Simulation summary

[rev-vdW-DF2//r2SCAN+rVV10] initially bare ZrN(100), after adsorbing 1.2 O per nm², 0.84 nm² cell (remark: a rebuilt layer, which a real surface needn't reach): work function = 3.99 eV, change in work function from the unmodified surface = 1.27 eV
[rev-vdW-DF2] adlayer of dmap on Al-terminated Ni2Al3(10-11), 1.93 nm² cell, dmap: 1-dimethylamino-2-propoxide: work function (2.1 per nm²) = 1.92 eV, mean Bader charge per adsorbate (2.1 per nm²) = -1.09 e, work function (2.6 per nm²) = 2.61 eV, mean Bader charge per adsorbate (2.6 per nm²) = -0.97 e, work function (4.1 per nm²) = 2.84 eV, mean Bader charge per adsorbate (4.1 per nm²) = -0.92 e
[RPBE//r2SCAN+rVV10] TiSi₂(C54)(001), rearranged from the bare surface, at 3.8 adsorbed F per nm², surface unit cell of 1.57 nm² (remark: a rebuilt layer, which a real surface needn't reach): work function = 5.30 eV, change in work function from the unmodified surface = 1.00 eV
[RPBE on rescaled r2SCAN geometries] orthorhombic hafnium disilicide (HfSi₂) (Cmcm), isolated 1.82 nm thick (001) slab, 10-atomic-layer-thick film (remark: this method missed its lab check on elements' work functions): work function = 4.18 eV
[RPBE on rescaled r2SCAN geometries] Cu2Al3 (P-3m1), free-standing 1.43 nm thick (11-20) film, 7 atomic layers (remark: this method missed its lab check on elements' work functions): work function = 4.33 eV
[RPBE on rescaled r2SCAN geometries] hexagonal tantalum disilicide (TaSi₂) (P6₂22), free-standing [0001] NW (diameter 0.65 nm), 15 atoms per unit cell, composition Ta₅Si₁₀ (remark: this method missed its lab check on elements' work functions; partly reconstructed from the ideal cut): work function = 4.35 eV
[rev-vdW-DF2] surface-bound CH₂CHCH₂ on the (100) facet of iridium, 1.19 nm² surface supercell (remark: a forced packing, past saturation): work function (6.7 per nm²) = 4.38 eV, mean Bader charge per adsorbate (6.7 per nm²) = -0.19 e
[r2SCAN+rVV10] rhodium (100) surface, bare before adsorption, with 10.5 × 10¹⁴ H atoms/cm² adsorbed, surface unit cell of 1.15 nm² (remark: its electronic state is in doubt; r2SCAN+rVV10's magnetism here may be an artefact; this method missed its lab check on level shifts): work function = 5.65 eV, change in work function from the unmodified surface = 0.44 eV